Computed values

Task: estimate the BEEF-vdW result for monoclinic Nb<sub>4</sub>Pd<sub>7</sub>Pt<sub>5</sub> (space group Cm).
Answer: V/N 16 Å^3/atom

Q: What does DFT (LDA) give for a (111)-oriented cubic Rb<sub>2</sub>ReBr<sub>6</sub> surface (space group Fm-3m) (slab thickness = 12.1 Å) (remark: not the ground state; doubtful: it includes the strain energy of another functional's geometry)?
A: The specific surface energy is 0.1 J m-2.

Q: What does DFT-r2SCAN give for a (100)-oriented tetragonal Hf<sub>4</sub>Ru<sub>3</sub>Ir surface (space group I4/mmm) (slab thickness = 9.1 Å)?
A: The density of states N(E) averaged over approximately E<sub>F</sub> ± 0.2 eV is 0.514 states/eV per atom.

Q: What does DFT (LDA) give for orthorhombic Cs<sub>2</sub>MgZnTl<sub>2</sub>F<sub>8</sub> (space group Amm2)?
A: The V/N is 16 Å^3/atom.

Task: estimate the optB86b-vdW result for monoclinic Ti<sub>4</sub>Nb<sub>4</sub>Si<sub>5</sub>Ge<sub>3</sub> (space group Pm).
Answer: density of states N(E) averaged over approximately E<sub>F</sub> ± 0.4 eV 0.556 states/eV per atom

Q: What does DFT-r2SCAN give for a (101)-oriented tetragonal Hf<sub>5</sub>Ru<sub>4</sub>Co surface (space group P4/mmm) (slab thickness = 12.5 Å)?
A: The average nearest-neighbor distance ⟨d<sub>NN</sub>⟩ is 2.640 Å, the film thickness (nucleus to nucleus) is 11.62 Å and the closest atom–atom distance is 2.429 Å.

Task: estimate the rVV10 result for the (100) Zn<sub>2</sub>Au<sub>4</sub>Ce surface (space group I4/mmm, no. 139) (10.4 Å thick).
Answer: magnetic moment per atom 0.1 μB/atom

Q: What does DFT-PBEsol give for Ge<sub>As</sub> (8-fold site) in orthorhombic Zr<sub>3</sub>Ti<sub>4</sub>As<sub>4</sub> (space group Immm) (Ge doping level: 8.33%)?
A: The density of states N(E) averaged over approximately E<sub>F</sub> ± 0.4 eV is 0.696 states/eV per atom.

Task: estimate the DFT-HSE06 result for v<sub>Zn</sub> (q = 0) in rhombohedral Sr<sub>3</sub>Rh<sub>2</sub>Zn (space group R-3c) (24 atoms/cell).
Answer: density of states N(E) averaged over approximately E<sub>F</sub> ± 0.4 eV 0.378 states/eV per atom

Q: What does HSE12s give for Ca<sub>i</sub> (q = 0) in monoclinic Ca<sub>3</sub>Au<sub>2</sub>Ga<sub>7</sub> (space group C2/m) (36 atoms/cell)?
A: The density of states N(E) averaged over approximately E<sub>F</sub> ± 0.4 eV is 0.278 states/eV per atom.

Task: estimate the DFT-r2SCAN result for the (001) surface of RuInO4 (space group P2/c) (7.8 Å film) (remark: not the ground state).
Answer: largest local magnetic moment (spin contribution) 1.632 Bohr magnetons

Task: estimate the DFT-r2SCAN result for v<sub>Ba</sub> (q = 0) in tetragonal BaZn<sub>3</sub>Ga (space group I4mm) (25 atoms/cell).
Answer: average nearest-neighbor outward relaxation at the defect site -0.075 Å and largest host-atom relaxation distance 0.267 Å

Task: estimate the rev-vdW-DF2 result for monoclinic Zr<sub>2</sub>Ti<sub>2</sub>Se<sub>5</sub>S<sub>3</sub> (space group Cm).
Answer: formation enthalpy -1.4 eV atom⁻¹

Q: What does DFT-r2SCAN give for a (100)-oriented orthorhombic Cu<sub>2</sub>SiSe<sub>3</sub> surface (space group Cmc2<sub>1</sub>) (slab thickness = 5.7 Å)?
A: The ionisation energy is 5.1 eV.

Task: estimate the PET-OMAD-S (machine-learned potential) result for the (110) surface of TaRu2In (space group Fm-3m) (8.9 Å film).
Answer: specific surface energy 2.2 J m-2

Task: estimate the DFT-r2SCAN result for a (001)-oriented monoclinic ScIrO<sub>4</sub> surface (space group P2<sub>1</sub>/c) (slab thickness = 3.5 Å).
Answer: specific surface energy 1.1 J m-2

Task: estimate the DFT-PBEsol result for MnCo3 (space group P-6m2) (remark: doubtful).
Answer: lowest optical-branch frequency at the BZ center (negative for an imaginary mode) 134.8 cm⁻¹

Task: estimate the DFT-HSE06 result for orthorhombic Sc<sub>2</sub>NiAs (space group Amm2).
Answer: density of states N(E) averaged over approximately E<sub>F</sub> ± 0.2 eV 0.363 states/eV per atom and average electron speed at the Fermi level 4.154 10⁵ m/s

Task: estimate the vdW-DF3-opt1 result for P substituting for Se (site 2 of 2) in Pt3Se4 (space group R-3m) (1 in 16).
Answer: density of states N(E) averaged over approximately E<sub>F</sub> ± 0.4 eV 0.327 states/eV per atom

Task: estimate the PET-OMat-S (machine-learned potential) result for monoclinic Ag<sub>4</sub>CuNi<sub>4</sub> (space group C2/m).
Answer: v<sub>t</sub> (polycrystal) 1.907 km/s and θ<sub>D</sub>^el 265.9 K

Q: What does DFT-PBEsol give for a neutral Hf vacancy in CoHfF6 (space group Fm-3m) (32-atom cell)?
A: The density of states N(E) averaged over approximately E<sub>F</sub> ± 0.4 eV is 0.331 states/eV per atom, the spin polarization near E<sub>F</sub> is -24.84 %, the net magnetic moment of the simulation cell (spin only) is 14.76 Bohr magnetons and the largest local magnetic moment (spin contribution) is 2.853 Bohr magnetons.

Q: What does PET-OMat-S (machine-learned potential) give for tetragonal Co<sub>2</sub>Pt<sub>2</sub>Ni<sub>4</sub>Si<sub>3</sub>Ge (space group I4mm)?
A: The Hill shear modulus is 62.29 GPa, the Young's modulus (Voigt–Reuss–Hill average) is 168.8 GPa, the Γ-point frequency of the computational cell's topmost phonon branch is 459.1 cm⁻¹, the ΔH<sub>mix</sub> relative to CoPtNi<sub>2</sub>Ge<sub>2</sub> (P4mm) and CoPtNi<sub>2</sub>Si<sub>2</sub> (P4mm) is 3.896 meV/atom, the ν<sub>H</sub> is 0.355 and the polycrystalline longitudinal elastic wave velocity v<sub>l</sub> is 5.248 km/s.

Task: estimate the SOGGA result for a sheet of SnSb3Te6 (space group Cm) (1 layer).
Answer: work function 4.8 eV

Q: What does TM give for As<sub>Si</sub> in tetragonal CaPdAlSi<sub>2</sub> (space group I-4m2) (1 in every 18 substituted) (remark: doubtful: it includes the strain energy of another functional's geometry)?
A: The ΔE<sub>sub</sub> is 0.2 eV.

Task: estimate the DFT-r2SCAN result for Pt<sub>Cu</sub> (site 1 of 3) in orthorhombic Ca<sub>4</sub>Cu<sub>3</sub>Al (space group Pmm2) (1 in every 12 substituted).
Answer: ΔE<sub>sub</sub> -2.1 eV

Q: What does DFT-PBEsol give for a neutral Ge-on-Mn antisite in YCuMnGe2 (space group I-4m2) (25-atom cell, from the pure elements)?
A: The E<sub>form</sub> is 0.8 eV.

Task: estimate the DFT-r2SCAN result for orthorhombic MgZn<sub>4</sub>S<sub>4</sub>Se (space group Imm2).
Answer: theoretical smallest direct gap 2.569 eV

Q: What does HSE12s give for a (001)-oriented orthorhombic Ti<sub>2</sub>NbIn surface (space group Cmcm) (slab thickness = 7.1 Å)?
A: The work function is 4.3 eV.

Q: What does SG4 give for Ti4AlAsN2 (space group P-6m2)?
A: The density of states N(E) averaged over approximately E<sub>F</sub> ± 0.4 eV is 0.452 states/eV per atom.

Task: estimate the DFT-HSE06 result for a (101)-oriented tetragonal Zr<sub>2</sub>Ta<sub>2</sub>Rh surface (space group I4/mmm) (slab thickness = 6.5 Å).
Answer: work function 3.0 eV

Q: What does r2SCAN+rVV10 give for v<sub>Fe</sub> (q = 0) in rhombohedral LiLa<sub>2</sub>FeO<sub>6</sub> (space group R-3) (40 atoms/cell) (remark: not the ground state)?
A: The net magnetic moment of the simulation cell (spin only) is 14 Bohr magnetons and the largest local magnetic moment (spin contribution) is 2.448 Bohr magnetons.

Q: What does BEEF-vdW give for LuCu2O4 (space group I41/a)?
A: The density of states N(E) averaged over approximately E<sub>F</sub> ± 0.4 eV is 0.361 states/eV per atom, the spin polarization near E<sub>F</sub> is 38.51 % and the largest local magnetic moment (spin contribution) is 0.254 Bohr magnetons.